DFT results

With r²SCAN+U, we obtain for Nb2Ce5O12 (space group C2/m) a magnetic moment of 0.00 μ_B/atom.

Calculations on NpHO (space group R-3m) with DFT (r2SCAN) yield a magnetic moment of 0.00 μ_B/atom.

With r²SCAN+U, we obtain for Fe3Co2P6TeO24 (space group P1) a magnetic moment of 0.06 μ_B/atom.

Calculations on Ga3Co4Ge (space group R3) with DFT (r2SCAN) yield a magnetic moment of 0.40 μ_B/atom.